IrRhSrGe2 (space group I-4m2, no. 119), +1.5% biaxial strain in the (110) plane, other dimensions held
functional: DFT-r2SCAN
mean distance to the nearest neighbour: 2.635 Å
shortest distance from Sr to its first shell of neighbours: 3.319 Å
longest distance from Sr to its first shell of neighbours: 3.470 Å